| Compound | Symmetry | Case | Functional | Remark | Electron affinity [eV] |
|---|---|---|---|---|---|
| Al2Ga3N2P3 | Cm | (010) facet, 3.6 Å thick | DFT (PBEsol) | - | 3.58 |
| CuC3NH4I | - | neutral N vacancy defect (VN) in a sheet, 40-site supercell | HLE17 | doubtful | 5.89 |
| O5Si2Zn | Cmcm | (001) facet, 9.7 Å thick | r2SCAN meta-GGA | - | 3.87 |
| In4GaAs5 | I-4 | (100) surface, 9.5 Å film | PBEsol+D3 | - | 3.87 |
| In3AlAs2Sb2 | P3m1 | (11-20) surface, 10.9 Å film | DFT-LDA | - | 4.31 |
| Cd2MgSe5Zn2 | R3m | (11-20) facet, 6.2 Å thick | r2SCAN meta-GGA | - | 3.71 |
| Cd2Hg2ZnSe5 | I-4m2 | (100) surface, 4.2 Å film | r²SCAN+rVV10 | - | 3.97 |
| AuMgP | P3m1 | (11-20) facet, 8.2 Å thick | DFT (PBEsol) | - | 4.12 |
| Rb2CdCl2Br2 | I4/mmm | (001) surface, 8.4 Å film | DFT (PBEsol) | - | 2.90 |
| InSnBr3 | R3c | (11-20) surface, 15.9 Å film | DFT (PBEsol) | - | 3.66 |
| MoSe6VW | Cm | two-dimensional (2D) nanosheet, 2 layers thick | r2SCAN meta-GGA | - | 5.22 |
| CdHgSe2 | Cm | (010) facet, 10.8 Å thick | HISS | - | 4.47 |